hybrid DFT (HSE06) run on beta-gallium oxide, interstitial Ar diffusion, path: the lowest for long-range travel along one line, charge 0 (remark: not checked against measurements) finished: lowest principal value of the migration dipole tensor, P_saddle − ⟨P_ground⟩ with the ground state averaged over its orientations (positive when it dilates the lattice) = -5.3 eV, middle principal value of the elastic dipole difference between the transition state and the orientational average of the ground state, positive for expansion = 0.8 eV, largest eigenvalue of ΔP_ij = P_ij(saddle) − ⟨P_ij(ground state)⟩ averaged over orientations (positive for lattice expansion) = 6.3 eV
DFT-PBEsol run on copper, Cu-vacancy-assisted migration of Cu-site Au, path: the lowest for long-range travel (remark: a rival form or path lies close; this method missed its lab check) finished: lowest principal value of the migration dipole tensor, P_saddle − ⟨P_ground⟩ with the ground state averaged over its orientations (positive when it dilates the lattice) = -3.5 eV, middle principal value of the elastic dipole difference between the transition state and the orientational average of the ground state, positive for expansion = 0.7 eV, largest eigenvalue of ΔP_ij = P_ij(saddle) − ⟨P_ij(ground state)⟩ averaged over orientations (positive for lattice expansion) = 5.4 eV
DFT (r2SCAN) run on 4H-SiC in P63mc, Mn migration by the interstitial mechanism, path: the lowest for long-range travel within one plane, charge +2 (remark: the supercell may bias an open shell's anisotropy; not checked against measurements) finished: lowest principal value of the migration dipole tensor, P_saddle − ⟨P_ground⟩ with the ground state averaged over its orientations (positive when it dilates the lattice) = -5.0 eV, middle principal value of the elastic dipole difference between the transition state and the orientational average of the ground state, positive for expansion = 0.1 eV, largest eigenvalue of ΔP_ij = P_ij(saddle) − ⟨P_ij(ground state)⟩ averaged over orientations (positive for lattice expansion) = 13.8 eV
DFT (r2SCAN) run on alpha-beryllium oxide, O-vacancy-assisted migration of O-site N, path: the lowest for long-range travel within one plane, charge +1 (remark: a rival form or path lies close; not checked against measurements) finished: lowest principal value of the migration dipole tensor, P_saddle − ⟨P_ground⟩ with the ground state averaged over its orientations (positive when it dilates the lattice) = -7.3 eV, middle principal value of the elastic dipole difference between the transition state and the orientational average of the ground state, positive for expansion = 3.6 eV, largest eigenvalue of ΔP_ij = P_ij(saddle) − ⟨P_ij(ground state)⟩ averaged over orientations (positive for lattice expansion) = 9.0 eV